PBE0-D3(BJ)//ωB97X-D3(BJ) gives dissociative ionization of gaseous SbH2(NH2) to SbH2⁺ + NH2 + 2e⁻ by electron impact (remark: not checked against measurements) a thermochemical threshold energy at 0 K of 11.21 eV.

B2GP-PLYP-D3(BJ)//ωB97X-D3(BJ) predicts that the gas-phase dissociative electron attachment e⁻ + Bi(OMe)3 → Bi(OMe)2⁻ + OCH3 (remark: not checked against measurements) has a thermochemical threshold energy at 0 K of 1.34 eV.

ωB97M-V//ωB97X-D3(BJ) gives the gas-phase dissociative electron attachment e⁻ + EtOH → CH2CH2OH⁻ + H (parent molecule: ethanol) (remark: not checked against measurements) a thermochemical threshold energy at 0 K of 3.67 eV.

B2GP-PLYP-D3(BJ)//ωB97X-D3(BJ) gives the gas-phase dissociative electron attachment e⁻ + Re(OH)4 → Re(OH)3⁻ + OH (remark: not checked against measurements) a thermochemical threshold energy at 0 K of 2.86 eV.

ωB97M-V//ωB97X-D3(BJ) gives the gas-phase reaction e + ZrBr4 → ZrBr3 + Br⁺ + 2e (remark: not checked against measurements) a thermochemical threshold energy at 0 K of 15.77 eV.

PBE0-D3(BJ)//ωB97X-D3(BJ) gives the gas-phase dissociative ionization e⁻ + Hdmpd → CH3C(CH)CH3⁺ (rearranged) + CH3CCH2 + 2 e⁻ (parent molecule: 2,4-dimethyl-1,3-pentadiene) a thermochemical threshold energy at 0 K of 11.66 eV.

r²SCAN-D4//ωB97X-D3(BJ) predicts that the gas-phase dissociative electron attachment e⁻ + InCpCl2 → InCpCl⁻ (rearranged) + Cl (remark: not checked against measurements) has a thermochemical threshold energy at 0 K of 0.70 eV.

ωB97M-V//ωB97X-D3(BJ) gives the gas-phase dissociative ionization e⁻ + ZnEt2(NMe3) → ZnEt(NMe3)⁺ + C2H5 + 2 e⁻ (remark: not checked against measurements) a thermochemical threshold energy at 0 K of 7.55 eV.

CCSD(T)//ωB97X-D3(BJ) gives the gas-phase dissociative ionization e⁻ + SbHMe2 → SbMe2⁺ + H + 2 e⁻ (remark: not checked against measurements) a thermochemical threshold energy at 0 K of 10.29 eV.

PBE0-D3(BJ)//ωB97X-D3(BJ) gives the gas-phase dissociative electron attachment e⁻ + HfF(NMe2) → Hf(NMe2) + F⁻ (remark: not checked against measurements) a thermochemical threshold energy at 0 K of 3.47 eV.

r²SCAN-D4//ωB97X-D3(BJ) gives the gas-phase dissociative electron attachment e⁻ + Rh(EtCp)(C2H4) → Rh(C2H4) + EtCp⁻ (remark: not checked against measurements) a thermochemical threshold energy at 0 K of 1.72 eV.

r²SCAN-D4//ωB97X-D3(BJ) predicts that the gas-phase ion-pair formation e⁻ + hmds → (CH3)2SiNSi(CH3)3⁺ + CH3⁻ + e⁻ (parent molecule: bis(trimethylsilyl)aminyl radical) (remark: not checked against measurements) has a thermochemical threshold energy at 0 K of 9.22 eV.

PBE0-D3(BJ)//ωB97X-D3(BJ) predicts that dissociative electron ionisation of an isolated RhF2 molecule into RhF⁺, atomic fluorine and 2 outgoing electrons (remark: not checked against measurements) has a thermochemical threshold energy at 0 K of 13.46 eV.

B2GP-PLYP-D3(BJ)//ωB97X-D3(BJ) predicts that the gas-phase dissociative ionization e⁻ + GaCl2(StBu) → GaCl(StBu) + Cl⁺ + 2 e⁻ (remark: not checked against measurements) has a thermochemical threshold energy at 0 K of 17.07 eV.

ωB97M-V//ωB97X-D3(BJ) gives the gas-phase dissociative electron attachment e⁻ + ZrCl4(NMe3) → ZrCl3(NMe3)⁻ + Cl (remark: not checked against measurements; a ground state's spin is unsure) a thermochemical threshold energy at 0 K of 4.02 eV.

CCSD(T)//ωB97X-D3(BJ) predicts that the gas-phase dissociative electron attachment e⁻ + Ru(CO)(CNMe) → Ru(CO)⁻ + CNMe (CNMe: methyl isocyanide) (remark: not checked against measurements; some of this molecule's thresholds have a large triples correction; a ground state's spin is unsure; spin-contaminated) has a thermochemical threshold energy at 0 K of 0.65 eV.

CCSD(T)//ωB97X-D3(BJ) gives the gas-phase dissociative electron attachment e⁻ + WO2F → WO2⁻ + F (remark: not checked against measurements; some of this molecule's thresholds have a large triples correction; spin-contaminated) a thermochemical threshold energy at 0 K of 4.08 eV.

ωB97M-V//ωB97X-D3(BJ) gives the Re(OH) + O⁻ channel of DEA to gaseous ReO(OH) (remark: not checked against measurements) a thermochemical threshold energy at 0 K of 5.07 eV.

PBE0-D3(BJ)//ωB97X-D3(BJ) gives dissociative electron ionisation of an isolated WClBr3 molecule into WClBr2⁺, atomic bromine and 2 outgoing electrons (remark: not checked against measurements; a ground state's spin is unsure) a thermochemical threshold energy at 0 K of 11.32 eV.

B2GP-PLYP-D3(BJ)//ωB97X-D3(BJ) predicts that the gas-phase dissociative ionization e⁻ + HfCp(NH2)2 → Hf(NH2)2⁺ + Cp + 2 e⁻ (remark: not checked against measurements) has a thermochemical threshold energy at 0 K of 10.67 eV.

B2GP-PLYP-D3(BJ)//ωB97X-D3(BJ) predicts that the gas-phase dissociative ionization e⁻ + RhCp(CO)(OH2) → RhCp(OH2) + CO⁺ + 2 e⁻ (remark: not checked against measurements) has a thermochemical threshold energy at 0 K of 16.53 eV.

CCSD(T)//ωB97X-D3(BJ) predicts that the gas-phase ion-pair formation e⁻ + GeH2Et → GeH2⁻ + C2H5⁺ + e⁻ (remark: not checked against measurements) has a thermochemical threshold energy at 0 K of 9.04 eV.

B2GP-PLYP-D3(BJ)//ωB97X-D3(BJ) predicts that the gas-phase dissociative electron attachment e⁻ + ZnEt(SH) → Zn(SH)⁻ + C2H5 (remark: not checked against measurements) has a thermochemical threshold energy at 0 K of 1.11 eV.

ωB97M-V//ωB97X-D3(BJ) predicts that the gas-phase dissociative ionization e⁻ + SnH(OMe)3 → SnH(OMe)2⁺ + OCH3 + 2 e⁻ (remark: not checked against measurements) has a thermochemical threshold energy at 0 K of 10.57 eV.